First-principles data

ωB97X-D3(BJ) gives the gas-phase ligand exchange TaCp(CO)4 + Al(CH3)3 → Ta(CH3)(CO)4 + Al(CH3)2Cp a r(Ta–C) for the bond formed in the first product of 2.21 Å, a BO_Mayer(Ta–C) of the new bond in product 1 of 0.98, a q_Hirshfeld(Ta) in product 1 of 0.39 e, a d(Al–C) of the new bond in the second product of 2.26 Å, a BO_Mayer(Al–C) of the new bond in product 2 of 1.88 and a Hirshfeld atomic charge of Al in the second reaction product of 0.50 e.